Computed values

Cu1 K3 O2 (P41212, no. 92) was studied in r2SCAN+U, where its magnetic moment per atom equals 0.00 μB/atom.

F5 O1 Rb1 Ti1 Zn1 (Imma, no. 74) was studied in PBE0, where its magnetic moment per atom equals 0.00 μB/atom.

Within r²SCAN, Cd1 Hf1 In2 N4 (I-42m, no. 121) is found to have a magnetic moment per atom of 0.00 μB/atom.

Hg1 Mo2 Te4 (R-3m, no. 166) was studied in r2SCAN+rVV10, where its magnetic moment per atom equals 0.00 μB/atom.